DFT results

At the r²SCAN+rVV10 level, a free-standing (111) film of 2 cation layers cut from polar orthorhombic (Pca21) HfO2 (polar axis c, with 4 × (O replaced by 2 F) on each face per 45 Å² cell) (remark: the same calculation in HSE06 missed its lab check; it may have no barrier to the lower form; only metastable; the k-mesh can miss a band edge) shows an ionisation energy from the bulk band edge (polarisation's positive face) of 9.82 eV and an IP (bulk VBM, P⁻ surface) of 10.23 eV. At the HSE06 on r²SCAN+rVV10 geometries level, a nonpolar o-phase (Pbcn) ZrO₂ (011) film with 7 layers of metal ions and vacuum on both sides (indexed on a 5.0 × 5.6 × 5.2 Å cell, bare) (remark: this method missed its lab check; the Pbcn crystal isn't quite a minimum; it may have no barrier to the lower form; only metastable; the k-mesh can miss a band edge) shows an ionisation energy I from bulk Ev (mean of top and bottom faces) of 7.12 eV.